[PBEsol ΔSCF on r²SCAN+rVV10 geometries] bare amorphous InGaZnO4 substrate, surface Zn atom (bonded to 3 O, and to N of the adsorbate; 1.5 Å below the adsorbate-free surface's top heavy atom) beside intact adsorbed HfCp(NMe2)3, coverage 0.86 per nm² (remark: its lab check passed, but had no case like this; one small patch, and a learned potential made the glass; its calibration, in a metal, may not carry over): core-level Zn 2p3/2 binding energy (from the vacuum level of the adsorbate-free surface, calibrated to one measured line) = 1027.00 eV